| Formula | Case | Functional | Result |
|---|---|---|---|
| gaseous W(CO)4(PMe3)⁻ | doublet, anion of: tetracarbonyl(trimethylphosphine)tungsten | ωB97X-D3(BJ) | net Hirshfeld charge on the W atom -0.10 e; lowest carbonyl ligand Hirshfeld charge q(CO) -0.28 e; most positive Hirshfeld charge on a single CO ligand -0.21 e; net Hirshfeld charge on the coordinated trimethylphosphine 0.10 e; Hirshfeld spin density on W 0.38; minimum Hirshfeld spin population on a single CO ligand -0.08 |
| gaseous WCl4(OiPr)2 | name: tetrachlorodiisopropoxotungsten | ωB97X-D3(BJ) | net Hirshfeld charge on the W atom 0.67 e; minimum Hirshfeld atomic charge q(Cl) -0.19 e; most positive Cl net atomic charge by Hirshfeld partitioning -0.15 e; Hirshfeld charge on each isopropoxo ligand 0.00 e |